Simulation summary

1. (2×1) Si<sub>0.5</sub>Ge<sub>0.5</sub>(100) with one hydrogen atom chemisorbed on each atom of the surface dimers, etch step (*Ge)2SiH2 → the surface without it + SiH2(g) (SiH2 leaving; once the site has reacted with 1 H2), Si site, starting coordination 2 H (1.49, 1.49 Å) + 2 Ge (2.38, 2.38 Å), rupture of the 2.38 Å bond, lateral cell area 1.22 nm²: RPBE//r²SCAN+rVV10 (remark: r2SCAN+rVV10 missed its lab check on desorption; one random arrangement of the alloy) reaction energy to separated products 3.22 eV
2. surface reaction Mo(NH)Cl<sub>2</sub>(ads) + H(ads) → Mo(NH)Cl(ads) + HCl(ads) on Mo/N-terminated β-Mo<sub>2</sub>N(001): optB88-vdW//rev-vdW-DF2 (remark: the same calculation in rev-vdW-DF2 missed its lab check; the saddle is only one stage's, and another may be higher; DFT didn't follow the whole path) E<sub>TS</sub> − E<sub>IS</sub>, with the reactants adsorbed separately as the initial state 2.35 eV
3. InGaZnO<sub>4</sub> (amorphous, quench rate = 270 K/ps), O atom (bonded to 2 In and 1 Ga at 1.81 to 2.18 Å), sample 8, generated by quenching, no defect introduced: r2SCAN (remark: such values missed their lab check; a learned potential made the glass) ¹⁷O QCC (C_Q) 4.91 MHz, asymmetry parameter of the nuclear quadrupole interaction 0.04
4. Cu<sub>2</sub>O(100) with 5.6 bridging OH per 100 Å² (model for the native oxide on copper), HfI4 adsorbed, A = 1.43 nm² per cell: r²SCAN+rVV10 (remark: includes a rearrangement of the surface) Δμ<sub>z</sub> of the cell on adsorption, with z along the outward normal and positive meaning positive end outward -0.67 e Å, ΔE<sub>ZPE</sub> of adsorption -0.01 eV, ΔS<sub>ads</sub> (harmonic, 250 °C, 1 bar) -194 J/(mol K)
5. near-interfacial O_i defect in an a-HfO<sub>2</sub>/a-In<sub>3</sub>GaZn<sub>2</sub>O<sub>8</sub> stack, 5.8 Å into the amorphous In3GaZn2O8 from interface 2, bonded to 1 O at charge +2, bonded to 1 Ga + 2 In + 1 Zn at charge -2: HSE06 (remark: one site in one model; the defect moves or rebonds away from this site; this method missed its lab check) one third of the trace of the 17O hyperfine tensor A, atom with the most spin, charge state +2 -43.1 MHz
6. polar Pca2₁ Hf<sub>0.5</sub>Zr<sub>0.5</sub>O<sub>2</sub> containing Sc on 6.25% of cation sites together with compensating O-site vacancies on 1.56% of O sites, (001) thin film under -3% biaxial strain, one quasirandom Hf<sub>15</sub>Zr<sub>15</sub>Sc<sub>2</sub>O<sub>63</sub> supercell: r²SCAN+rVV10 V per cation 32.18 Å^3, mean polar displacement of the anions from their fluorite sites 0.291 Å, σ<sub>in</sub>-plane, mean (+ tensile, − compressive) -15.3 GPa
7. trigonal Te [P3<sub>1</sub>21], aluminum interstitial: r²SCAN+rVV10 with HSE06 band edges (remark: a charge may not be stable; a lower state may be missing; a further charge may be stable; this method missed its lab check) q<sub>max</sub> (stable charge states) 3 e
8. dissociation of adsorbed SiF<sub>3</sub> into SiF<sub>2</sub>* and F* on Si-terminated t-MoSi<sub>2</sub>(112) (tetragonal): harmonic transition-state theory on rev-vdW-DF2 (remark: this method missed its lab check on barriers) 200 °C forward rate constant, log10(k/s⁻¹) 8.3, 300 °C forward rate constant, log10(k/s⁻¹) 9.0, 400 °C forward rate constant, log10(k/s⁻¹) 9.5, log10 k<sub>b</sub> (s⁻¹ per site, unit coverages) at 300 °C 9.3
9. gas-phase dissociative ionization e⁻ + NEt → CH3CHN⁺ (rearranged) + H + 2 e⁻, parent molecule: ethylnitrene: ωB97M-V//ωB97X-D3(BJ) (remark: not checked against measurements) 0 K thermochemical limit for the reaction 7.69 eV
10. gaseous MoCpCl(CO), name: carbonylchloro(cyclopentadienyl)molybdenum: PBE0-D3(BJ)//ωB97X-D3(BJ) (remark: not checked against measurements; a ground state's spin is unsure) adiabatic ionisation potential (AIP) 6.94 eV
11. antiferrodistortive O<sub>3</sub>SrTi, magnesium on the titanium site, charge -1, spin 1/2, about C1 symmetry, nucleus: Mg with 6 O at 2.02 to 2.10 Å, part of the defect, 2.1 Å from the atom with the most spin: HSE06 (remark: this charge is never the stable one; some of the distortion may be the host's own) ²⁵Mg NQCC 3.46 MHz, nuclear quadrupole coupling asymmetry η 0.31, local spin population from Voronoi analysis 0.003 electrons, d-orbital spin population in the atom's PAW sphere 0.001 electrons
12. a-In-Zn-O (cation ratio In:Zn = 1:1), O atom (bonded to 2 In and 2 Zn; 1.71 Å from the defect) at an O vacancy holding two H (charge +2; as one H on metal and a hydroxyl; the missing O was bonded to 4 In; nearest metals In at 2.0 Å, In at 2.1 Å, In at 2.4 Å, In at 2.6 Å and In at 3.5 Å): r2SCAN (remark: such values missed their lab check; a learned potential made the glass) ¹⁷O QCC (C_Q) -2.93 MHz, asymmetry parameter of the nuclear quadrupole interaction 0.41
13. an N vacancy near the interface of Si3N4 on the polar faces of Al0.25Ga0.75N, 5.9 Å into the Al0.25Ga0.75N from interface 2, the N face, (000-1), of Al0.25Ga0.75N against Si3N4, total charge +2, reaction: H in the N vacancy → the vacancy + H on a nearby anion: r2SCAN (remark: one path at one site in one model; not checked against measurements) E<sub>a</sub> (forward) 2.23 eV, reverse activation energy 1.79 eV, reaction energy 0.43 eV
14. amorphous Ga-Zn oxide (Ga:Zn = 1:5), O atom (neighbours Zn at 1.89 Å (which has 3 O), Zn at 1.98 Å (4 O), Zn at 2.06 Å (4 O), Zn at 2.17 Å (3 O); 3.3 Å from the defect) at an O vacancy holding one H (charge -1; as H on metal; the missing O was bonded to 4 Zn; nearest metals Zn at 1.7 Å, Zn at 2.1 Å, Zn at 2.2 Å, Zn at 2.7 Å and Ga at 3.1 Å): LAK on r²SCAN geometries (remark: such values missed their lab check; a learned potential made the glass; it may ionize in a larger cell; metals trap two of the electrons, and in HSE06 such forms are almost never as stable as charge +1) ¹⁷O QCC (C_Q) 1.74 MHz, asymmetry parameter of the nuclear quadrupole interaction 0.31
15. reaction Sc(C2H4)Cp2* → ScCp2* + C2H4* on Al/Sc-terminated Al3Sc(111): harmonic transition-state theory on optB88-vdW//rev-vdW-DF2 (remark: the same calculation in rev-vdW-DF2 missed its lab check on barriers; an earlier saddle may be higher; no saddle was found on the path) 200 °C forward rate constant, log10(k/s⁻¹) 10.8, 300 °C forward rate constant, log10(k/s⁻¹) 11.2, 400 °C forward rate constant, log10(k/s⁻¹) 11.5, log10 k<sub>b</sub> (s⁻¹ per site, unit coverages) at 300 °C 8.6
16. wurtzite OZn [P6<sub>3</sub>mc], magnesium–lithium defect pair (Mg<sub>Zn</sub>–Li<sub>i</sub>), defect charge of +1: r2SCAN (remark: such values missed their lab check) ΔE<sub>B</sub>(O 1s) w.r.t. perfect bulk (initial-state approx., 1 atom, 0.1 Å from defect center) 0.39 eV, initial-state ΔE<sub>B</sub>(O 1s) w.r.t. perfect crystal (avg. of 2 atoms at r = 3.1 Å from defect center, lower-valued of 2 site types at this r) 0.53 eV, O 1s BE(defective) − BE(pristine), initial state only, 2-atom mean for the higher-valued of 2 kinds of site at 3.1 Å from the defect centre 0.59 eV, O 1s ΔBE (initial state, defective minus perfect crystal, 3-atom average at 3.2 Å from the defect center) 0.10 eV
17. bare Ru(0001), reaction Hf(NEtMe)4 → C12H31HfN4* + H* (by C-H scission; Hf(NEtMe)4 = tetrakis(ethylmethylamido)hafnium) at a full inhibitor layer of bis(dimethylamino)dimethylsilane (bound by SiMe2(NMe2)2 → SiC6H17N2* + ½ H2; 1.9 per nm²), less one molecule per cell,, 1.57 nm² cell, gas at 10 Pa: transition-state theory on optB88-vdW//r²SCAN+rVV10 (remark: not checked against measurements; with estimated vibrations) Arrhenius E<sub>a</sub> of the reaction from the adsorbed state at 250 °C 0.72 eV, log10 of the surface reaction rate constant relative to the adsorbed state, k in s⁻¹, T = 250 °C 2.8, log10 of the back-reaction rate constant in s⁻¹ at 250 °C 6.8, log10 of the reaction probability per surface collision at 250 °C -3.6
18. vapor-phase conversion of MoOF<sub>4</sub> and CO to MoF<sub>4</sub> and CO<sub>2</sub> via oxygen transfer: CCSD(T)//ωB97X-D3(BJ) (remark: the same calculation in ωB97M-V missed its lab check on transition metals' reaction enthalpies) Δ<sub>r</sub>H(298 K) 60.0 kJ/mol
19. bare copper(111) versus amorphous SiO<sub>2</sub>, OH coverage 4.1 nm⁻², initial uptake of HfCl4 after the inhibitor trimethoxy(propyl)silane (100 Pa; a full layer wherever it stays), precursor pressure of 10 Pa: transition-state theory on rev-vdW-DF2//r²SCAN+rVV10 (no better than guessing on published processes) (remark: this method missed its lab check on sticking probabilities; first steps on ideal surfaces, not a film's selectivity; one patch of a glass that a learned potential made; the limits are for a further step that takes 1 s or no time; the slab has a lower form; this approach missed its lab check on selectivity) lower bound on the uptake rate on Cu(111) relative to that on SiO<sub>2</sub> at 150 °C, as log10 -8.7, lower bound on the uptake rate on Cu(111) relative to that on SiO<sub>2</sub> at 250 °C, as log10 -9.8, lower bound on the uptake rate on Cu(111) relative to that on SiO<sub>2</sub> at 350 °C, as log10 -10.1, upper limit of log10 of the uptake rate on Cu(111) over that on SiO<sub>2</sub> at 150 °C 0.1, upper limit of log10 of the uptake rate on Cu(111) over that on SiO<sub>2</sub> at 250 °C 0.4, upper limit of log10 of the uptake rate on Cu(111) over that on SiO<sub>2</sub> at 350 °C 0.9
20. N<sub>2</sub>OSi<sub>2</sub> [Cmc2<sub>1</sub>], phosphorus–hydrogen defect pair (P<sub>Si</sub>–H<sub>i</sub>), charge -2, C1 symmetry, local vibrational mode: the 2nd highest of 2, a bend or wag of H across its bond to N: r2SCAN (remark: may depend on the cell's size and k-points) ω<sub>harm</sub> 1365 cm-1, mode wavenumber in the harmonic approximation (one N 1.07 Å from the defect's H labelled as ¹⁵N rather than ¹⁴N) 1359 cm-1
21. a-Ta<sub>2</sub>O<sub>5</sub> with a surface OH coverage of 4.7 per nm², reaction O-H* + Ru(dmbd)(CO)3 → O-Ru(CO)3(dmbd·H)* (Ru(dmbd)(CO)3 = tricarbonyl(2,3-dimethylbutadiene)ruthenium), in-plane cell area 1.27 nm², pressure of the gas 10 Pa: transition-state theory on HSE06-D3(BJ)//r²SCAN+rVV10 (remark: r2SCAN+rVV10 missed its lab check on sticking probabilities; a lower path may exist; one patch of a glass that a learned potential made; the slab has a lower form) Arrhenius E<sub>a</sub> of the reaction from the adsorbed state at 250 °C 0.84 eV, log10 of the surface reaction rate constant relative to the adsorbed state, k in s⁻¹, T = 250 °C 3.8, log10 of the back-reaction rate constant in s⁻¹ at 250 °C 5.9, log10(r<sub>fwd</sub> / s⁻¹) per site at 250 °C, reverse reaction neglected 1.5
22. single O atom bound to the Ir(111) slab already carrying 1.9 C2H5C5H4 fragments per nm², in-plane cell area 1.61 nm²: rev-vdW-DF2 (remark: this method missed its lab check on clean surfaces) ΔE<sub>form</sub> (ref. H<sub>2</sub>O(g) and H<sub>2</sub>(g)) 0.42 eV
23. polar Pca2₁ ZrO<sub>2</sub> containing Y on 6.25% of cation sites together with compensating O-site vacancies on 1.56% of O sites, Zr<sub>30</sub>Y<sub>2</sub>O<sub>63</sub> SQS supercell, one configuration, matched to the polar phase's (001) plane at 0% biaxial strain, own lowest-energy orientation: PBEsol (remark: not checked against measurements) min(a<sub>pc</sub>, b<sub>pc</sub>, c<sub>pc</sub>) 5.066 Å, median of the three pseudocubic lattice parameters 5.099 Å, largest pseudocubic lattice parameter 5.265 Å
24. O<sub>2</sub>Si, recoiling O atom, α-quartz prototype, PKA CN = 2 (Si), N = 180 atoms, T = 0 K, v<sub>0</sub> along [-0.78 1 -0.22 -0.16], 89° to a PKA→neighbor bond, impact parameter b = 0.8 Å for O 3.5 Å downrange, E<sub>PKA</sub> = 13.1 eV, single run: r²SCAN molecular dynamics PKA displacement at t = 28.66 fs 2.12 Å, PKA displacement at t = 42.33 fs 2.33 Å, PKA displacement at t = 64.83 fs 2.68 Å, PKA displacement at t = 94.82 fs 3.10 Å, PKA displacement at t = 139.79 fs 3.36 Å, PKA displacement at t = 211.04 fs 3.37 Å